DFT results

| compound | space group | theory | remark | energy of mixing from Al5AsSe4 and Al5AsTe4 in the Immm structure [meV/atom] |
|---|---|---|---|---|
| Al5AsTeSe3 | Imm2 | DFT-r2SCAN | doubtful: the cell and its end members may not have kept one structure | 11.79 |
| Al5AsTe2Se2 | Immm | DFT-HSE06 | doubtful: the cell and its end members may not have kept one structure | 14.27 |